ordered PbSe₀.₂₅S₀.₅Te₀.₂₅ (space group Cmmm) by DFT (r2SCAN) (remark: doubtful) => orientationally averaged effective hole mass (harmonic average) 0.118 mₑ
GaCdSc₂ (space group Fm-3m), lattice parameters set to Sc₂ZnGa values by DFT (r2SCAN) (remark: without LO-TO splitting) => highest phonon wavenumber at q = 0 (without LO–TO splitting) 253 cm-1
Ni₂PdCo (space group R3m), +2.4% equibiaxial strain in (0001), other strain components zero by hybrid DFT (HSE06) => net spin moment 1.0 μ_B/atom
SnSr₄S₅ (space group I4/mmm) by PET-OMAD-S (machine-learned potential) => average volume per atom 26 Å³ per atom
InScTe₂ (space group P6₃/mmc) by hybrid DFT (HSE06) => G_VRH 21.75 GPa, polycrystalline Young's modulus (Hill) 53.86 GPa, elastic tensor component C11 59.06 GPa, elastic tensor component C12 19.41 GPa, elastic tensor component C13 21.16 GPa, elastic tensor component C33 67.42 GPa
AgMgCl₃ (space group P-31m), (11-20) in-plane biaxial strain of +1.2% by DFT (r2SCAN) (remark: without LO-TO splitting) => highest phonon wavenumber at q = 0 (without LO–TO splitting) 296 cm-1
PtBaSe₆ (space group P-1) by hybrid DFT (HSE06) => computed energy gap 1.2 eV
Cu₄MgP₂ (space group P4₂/mnm), (001) in-plane biaxial strain of -2.4% by hybrid DFT (HSE06) => density of states N(E) averaged over approximately EF ± 0.4 eV 0.081 states/eV per atom, energy relative to the unstrained structure 8.947 meV/atom, mean biaxial stress (tension positive) -4.507 GPa
Ge₂SO₃ (space group P2₁) by SevenNet-0 (machine-learned potential) => average volume per atom 18 Å³ per atom
CaNa₂Cl₄ (space group C2/m) by DFT-PBEsol => low-frequency dielectric constant 6
Cd2HgSe3 (space group Cc) by rVV10 (remark: doubtful: it includes the strain energy of another functional's geometry) => formation energy per atom -0.4 eV/atom
NaPdO6Br (space group P312) by SevenNet-0+D3(BJ) (machine-learned potential) => lowest optical-branch frequency at the BZ center (negative for an imaginary mode) 134.8 cm-1